- fcc-Cu(111)/rs-TaN(111)/fcc-Cu(111) with an Ta-terminated, 11-atomic-layer TaN film, layers given from bottom to top, coincidence supercell of 13:9:13 surface cells, strain ≤ 1.5%, close-packed directions rotated by 14° then 14° from one crystal to the next, both leads in the same orientation: LAK + Landauer transport (remark: the same calculation in r2SCAN missed its lab check on sharp joins of pure metals; an idealized interface; a lower structure may exist) RA product 3.14 fΩ m², mean reflection coefficient for electrons 77.8 %, G/A (Landauer) 0.2478 ×10¹⁵ S/m²
- the C54 TiSi2(001) / 7.7 C atoms per nm² / bcc Mo(110) junction, listed from the bottom up, matched at 4:11 surface cells, strained by up to 2%, each crystal's close-packed rows turned from the last one's by 13°, with a the shortest axis and c the longest: LAK + Landauer transport (remark: the same calculation in r2SCAN missed its lab check on sharp joins of pure metals; an idealized interface; a lower structure may exist) RA product 2.02 fΩ m², mean electron reflection coefficient for incidence from the bottom TiSi2 layer 45.2 %, average probability that an electron coming from the upper Mo is reflected 73.4 %, G/A (Landauer) 0.2929 ×10¹⁵ S/m²
- bcc Mo(110)/melt-quenched W2B/bcc Mo(110) junction with a W2B thickness of about 10 Å, lowest-energy structure of 3 small-cell samples, stack written from bottom to top, close-packed directions parallel: r2SCAN + Landauer transport (remark: this method missed its lab check on sharp joins of pure metals; a learned potential made the glass) RA product 2.31 fΩ m², mean reflection coefficient for electrons 72.8 %, G/A (Landauer) 0.3149 ×10¹⁵ S/m²
- Σ5 (310)[001] symmetric tilt grain boundary in rock-salt TiN: r2SCAN + Landauer transport (remark: this method missed its lab check on pure metals' clean boundaries; may not be converged) RA product 1.61 fΩ m², mean reflection coefficient for electrons 65.7 %, G/A (Landauer) 0.4091 ×10¹⁵ S/m²
- Rh(111) (A1)/RuSi(110) (CsCl prototype) heterojunction, bottom → top, 15:8 surface cells, ε_max = 1.1%, close-packed rows ∥: r2SCAN + Landauer transport (remark: this method missed its lab check on sharp joins of pure metals; an idealized interface; it has moments that may be an artifact) RA product 3.46 fΩ m², mean reflection coefficient for electrons arriving from the bottom Rh layer 90.8 %, mean electron reflection probability, upper RuSi side 49.2 %, G/A (Landauer) 0.2022 ×10¹⁵ S/m²
- the Σ3 (22-1)/(001)[1-10] asymmetric tilt grain boundary in bcc Mo: LAK + Landauer transport (remark: the same calculation in r2SCAN missed its lab check) RA product 1.01 fΩ m², mean electron reflection probability for incidence from the (22-1) grain 53.4 %, mean electron reflection probability for incidence from the (001) grain 55.2 %, G/A (Landauer) 0.5360 ×10¹⁵ S/m²
- Ti(0001)/Ir(111) interface (hcp/fcc), bottom-to-top order, 13:16 surface-cell match, maximum strain 1.4%, 14° twist between close-packed rows of successive crystals: r2SCAN + Landauer transport (remark: this method missed its lab check; an idealized interface; may not be converged) RA product 2.46 fΩ m², mean reflection coefficient for electrons arriving from the bottom Ti layer 56.8 %, average probability that an electron coming from the upper Ir is reflected 84.9 %, G/A (Landauer) 0.2881 ×10¹⁵ S/m²
- fcc Cu(111) / 4 atomic planes of fcc Ir(111) / fcc Cu(111) junction, layers given from bottom to top, coincidence supercell of 13:12:13 surface cells, strain ≤ 2.1%, close-packed directions rotated by 16° then 16° from one crystal to the next, both leads in the same orientation: LAK + Landauer transport (remark: the same calculation in r2SCAN missed its lab check on sharp joins of pure metals; an idealized interface) RA product 0.580 fΩ m², mean reflection coefficient for electrons 39.2 %, G/A (Landauer) 0.6764 ×10¹⁵ S/m²
- Σ85 (760)[001] symmetric tilt grain boundary in fcc Al: r2SCAN + Landauer transport (remark: this method missed its lab check) RA product 0.225 fΩ m², mean reflection coefficient for electrons 23.5 %, G/A (Landauer) 1.046 ×10¹⁵ S/m²
- FCC Cu (111)/B20 PtAl (001) heterostructure, bottom-to-top order, 17:4 surface-cell match, maximum strain 1.9%, 6° twist between close-packed rows of successive crystals: PBEsol + Landauer transport (remark: the same calculation in r2SCAN missed its lab check on sharp joins of pure metals; an idealized interface) RA product 6.32 fΩ m², mean reflection coefficient for electrons arriving from the bottom Cu layer 90.1 %, mean electron reflection probability, upper PtAl side 48.6 %, G/A (Landauer) 0.1097 ×10¹⁵ S/m²
- Cu(111) (A1)/TiSi(010) (FeB prototype) heterojunction, bottom → top, 12:2 surface cells, ε_max = 0.7%, close-packed rows ∥: PBEsol + Landauer transport (remark: the same calculation in r2SCAN missed its lab check on sharp joins of pure metals; an idealized interface) RA product 5.89 fΩ m², mean reflection coefficient for electrons arriving from the bottom Cu layer 89.2 %, mean electron reflection probability, upper TiSi side 52.8 %, G/A (Landauer) 0.1206 ×10¹⁵ S/m²
- the antiphase boundary on (1 1 0) with displacement vector 1/2[1 -1 0] in L12 Al3Lu: PBEsol + Landauer transport (remark: the same calculation in r2SCAN missed its lab check on pure metals' clean boundaries) RA product 1.40 fΩ m², mean reflection coefficient for electrons 45.7 %, G/A (Landauer) 0.3266 ×10¹⁵ S/m²
- fcc Cu(111) / 1 atomic plane of hcp Ru(0001) / fcc Cu(111) junction, layers given from bottom to top, coincidence supercell of 13:12:13 surface cells, strain ≤ 1.8%, close-packed directions rotated by 16° then 16° from one crystal to the next, both leads in the same orientation: r2SCAN + Landauer transport (remark: this method missed its lab check on sharp joins of pure metals; an idealized interface; a layer is distorted or partly rebuilt; it has moments that may be an artifact; a lower structure may exist) RA product 0.436 fΩ m², mean reflection coefficient for electrons 32.7 %, G/A (Landauer) 0.7489 ×10¹⁵ S/m²
- the (431) twin boundary in C11b MoSi2: LAK + Landauer transport (remark: the same calculation in r2SCAN missed its lab check on pure metals' clean boundaries; sensitive to the cell, as the crystal has few channels) RA product 16.4 fΩ m², mean reflection coefficient for electrons 63.3 %, G/A (Landauer) 0.03852 ×10¹⁵ S/m²
- Σ55 (756)[11-2] symmetric tilt grain boundary in bcc W: r2SCAN + Landauer transport (remark: this method missed its lab check; may not be converged) RA product 1.30 fΩ m², mean reflection coefficient for electrons 52.3 %, G/A (Landauer) 0.4015 ×10¹⁵ S/m²
- (10-14)[1-210] symmetric tilt grain boundary in AlB2-type TiB2: LAK + Landauer transport (remark: the same calculation in r2SCAN missed its lab check on pure metals' clean boundaries) RA product 4.90 fΩ m², mean reflection coefficient for electrons 60.4 %, G/A (Landauer) 0.1232 ×10¹⁵ S/m²
- the bcc W(110) / C11b WSi2(110) junction, listed from the bottom up, matched at 10:4 surface cells, strained by up to 0.5%, each crystal's close-packed rows turned from the last one's by 5°: PBEsol + Landauer transport (remark: the same calculation in r2SCAN missed its lab check on sharp joins of pure metals; an idealized interface; sensitive to the cell, as the crystal has few channels) RA product 9.86 fΩ m², mean reflection coefficient for electrons arriving from the bottom W layer 92.0 %, mean electron reflection probability, upper WSi2 side 48.3 %, G/A (Landauer) 0.07113 ×10¹⁵ S/m²
- junction with 2 monolayers of bcc Ta(110) between two fcc Rh(111) electrodes, layers given from bottom to top, coincidence supercell of 11:9:11 surface cells, strain ≤ 0.4%, close-packed directions rotated by 5° then 5° from one crystal to the next, both leads in the same orientation: LAK + Landauer transport (remark: the same calculation in r2SCAN missed its lab check on sharp joins of pure metals; an idealized interface) RA product 1.62 fΩ m², mean reflection coefficient for electrons 78.3 %, G/A (Landauer) 0.4823 ×10¹⁵ S/m²
- Σ13 (31-40) twin boundary in WC-type TaN: PBEsol + Landauer transport (remark: the same calculation in r2SCAN missed its lab check on pure metals' clean boundaries; a lower structure may exist; sensitive to the cell, as the crystal has few channels) RA product 549 fΩ m², mean reflection coefficient for electrons 96.1 %, G/A (Landauer) 0.001751 ×10¹⁵ S/m²
- the (11-25)[1-100] symmetric tilt grain boundary in hcp Re: LAK + Landauer transport (remark: the same calculation in r2SCAN missed its lab check) RA product 1.07 fΩ m², mean reflection coefficient for electrons 58.5 %, G/A (Landauer) 0.5446 ×10¹⁵ S/m²
- asymmetric 33.6° grain boundary (-2 -13 5)/(-3 -3 2) (Σ33) in fcc Au: PBEsol + spin-orbit coupling + Landauer transport (remark: the same calculation in r2SCAN missed its lab check; a form of nearly equal energy has another resistance) RA product 0.353 fΩ m², mean electron reflection probability for incidence from the (-2 -13 5) grain 25.2 %, mean electron reflection probability for incidence from the (-3 -3 2) grain 21.6 %, G/A (Landauer) 0.6642 ×10¹⁵ S/m²
- Pd3Si-terminated Fe2P-type Pd2Si(0001) / 2.8 O atoms per nm² / Pd3Si2-terminated Fe2P-type Pd2Si(0001) junction, lower layer first, close-packed directions parallel, aligned electrodes: LAK + Landauer transport (remark: the same calculation in r2SCAN missed its lab check on sharp joins of pure metals; an idealized interface; may not be converged; a lower structure may exist) RA product 1.99 fΩ m², mean reflection coefficient for electrons 48.8 %, G/A (Landauer) 0.2451 ×10¹⁵ S/m²
- two CsCl-type NiAl(110) electrodes joined by 12.1 Cl atoms per nm², stack order bottom → top, close-packed rows ∥: LAK + Landauer transport (remark: the same calculation in r2SCAN missed its lab check on sharp joins of pure metals; an idealized interface; a lower structure may exist) RA product 83.6 fΩ m², mean reflection coefficient for electrons 98.8 %, G/A (Landauer) 0.01183 ×10¹⁵ S/m²
- fcc Rh(111) / 4 atomic planes of CsCl-type RuAl(110) / fcc Rh(111) junction, bottom to top, 10:5:10 surface-cell matching, strain up to 3.2%, close-packed rows parallel, leads aligned: r2SCAN + Landauer transport (remark: this method missed its lab check on sharp joins of pure metals; an idealized interface; it has moments that may be an artifact) RA product 1.82 fΩ m², mean reflection coefficient for electrons 80.0 %, G/A (Landauer) 0.4408 ×10¹⁵ S/m²
- the Σ85 (920)[001] symmetric tilt grain boundary in fcc Rh: PBEsol + Landauer transport (remark: the same calculation in r2SCAN missed its lab check) RA product 0.378 fΩ m², mean reflection coefficient for electrons 47.1 %, G/A (Landauer) 1.246 ×10¹⁵ S/m²
- (211) twinning boundary in the MnP-type phase of NiSi: LAK + Landauer transport (remark: the same calculation in r2SCAN missed its lab check on pure metals' clean boundaries) RA product 1.55 fΩ m², mean reflection coefficient for electrons 49.1 %, G/A (Landauer) 0.3158 ×10¹⁵ S/m²
- Ru(0001)/Ir(111) interface (hcp/fcc), listed from the bottom up, strained by up to 0.3%, each crystal's close-packed rows turned from the last one's by 22°: PBEsol + spin-orbit coupling + Landauer transport (remark: the same calculation in r2SCAN missed its lab check; an idealized interface) RA product 0.687 fΩ m², mean reflection coefficient for electrons arriving from the bottom Ru layer 51.8 %, average probability that an electron coming from the upper Ir is reflected 56.7 %, G/A (Landauer) 0.7897 ×10¹⁵ S/m²
- the N-terminated rock-salt TiN(111) / fcc Cu(111) junction, listed from the bottom up, matched at 9:13 surface cells, strained by up to 0.8%, each crystal's close-packed rows turned from the last one's by 14°: r2SCAN + Landauer transport (remark: this method missed its lab check on sharp joins of pure metals; an idealized interface) RA product 1.73 fΩ m², mean electron reflection coefficient for incidence from the bottom TiN layer 70.4 %, average probability that an electron coming from the upper Cu is reflected 64.9 %, G/A (Landauer) 0.3915 ×10¹⁵ S/m²
- the (22-41) twin boundary in WC-type WC: PBEsol + spin-orbit coupling + Landauer transport (remark: the same calculation in r2SCAN missed its lab check on pure metals' clean boundaries) RA product 11.4 fΩ m², mean reflection coefficient for electrons 75.8 %, G/A (Landauer) 0.06654 ×10¹⁵ S/m²
- Σ43 (335)[1-10] symmetric tilt grain boundary in rock-salt HfN: r2SCAN + Landauer transport (remark: this method missed its lab check on pure metals' clean boundaries; may not be converged) RA product 2.57 fΩ m², mean reflection coefficient for electrons 75.0 %, G/A (Landauer) 0.2918 ×10¹⁵ S/m²
- the (33-68)[1-100] symmetric tilt grain boundary in hcp Ru: r2SCAN + Landauer transport (remark: this method missed its lab check; may not be converged) RA product 0.656 fΩ m², mean reflection coefficient for electrons 53.1 %, G/A (Landauer) 0.8094 ×10¹⁵ S/m²
- Σ21 (4-21)[11-2] symmetric tilt grain boundary in fluorite CoSi2: PBEsol + Landauer transport (remark: the same calculation in r2SCAN missed its lab check on pure metals' clean boundaries; may depend on the cell's size) RA product 1.63 fΩ m², mean reflection coefficient for electrons 56.9 %, G/A (Landauer) 0.3491 ×10¹⁵ S/m²